Calculated properties

GGA-PBEsol gives HfTa3CN3 (Amm2) a volume of 10.9 Å³ per atom.

GGA-PBEsol gives cubic spinel ZnGa<sub>2</sub>O<sub>4</sub> a volume of 10.6 Å³ per atom.

GGA-PBEsol predicts that LiAg<sub>3</sub> (No. 139) (+1.5% equibiaxial strain in (001)) has a volume of 16.2 Å³ per atom.

PET-OMat-S (machine-learned potential) gives HfSi<sub>2</sub>N<sub>4</sub> (No. 122) a volume of 10.6 Å³ per atom.